First-principles data

Al-Cu compound AlCu [R-3m, No. 166] by DFT (PBE) => length of lattice vector a 2.782 Å, cell parameter along the c axis 12.36 Å, density ρ 5.442 g/cm^3, average distance from each atom to its closest neighbor 2.613 Å, shortest Al–X distance (X in the first shell) 2.613 Å, longest Al bond length in the first coordination shell 2.782 Å [expt.: AlCu (η, C2/m): density = 5.31 g/cm³]
titanium niobium nitride (Ti4NbN5) [C2/m, No. 12] by DFT (r2SCAN) => length of lattice vector a 10.04 Å, b-axis lattice constant 3.017 Å, cell parameter along the c axis 7.423 Å, density ρ 6.019 g/cm^3, average distance from each atom to its closest neighbor 2.108 Å, cell angle beta (conventional cell) 119.6 °
Au-Hg-Pb compound AuHgPb8 [C222, No. 21], under biaxial strain of +1.5% in the (010) plane by DFT (PBE) => length of lattice vector a 7.354 Å, b-axis lattice constant 12.15 Å, cell parameter along the c axis 7.068 Å, density ρ 10.81 g/cm^3, average distance from each atom to its closest neighbor 3.029 Å, shortest Hg–X distance (X in the first shell) 3.133 Å
cubic cesium manganese trifluoride by DFT (PBEsol) (remark: not the ground state) => length of lattice vector a 4.314 Å [expt.: a = 4.331 Å (cubic perovskite (CsMnF3 II), high-pressure phase quenched to ambient conditions)]